At the r2SCAN+rVV10 level, dicobalt hexacarbonyl tert-butylacetylene adsorbed on fluorinated rutile SnO2(110), with 4.7 terminal F and 4.7 bridging F per nm² (intact molecule, surface coverage 0.78 nm^-2) (remark: the gap nearly closes, so it's sensitive to the cell and method) shows a nearest nonbonded approach of adsorbate H to surface Sn of 3.08 angstrom, a largest Δd(Co-C) on adsorption of 0.189 angstrom, a maximum change in Co–Co bond length upon adsorption of -0.082 angstrom and a maximum change in C–C bond length upon adsorption of -0.027 angstrom.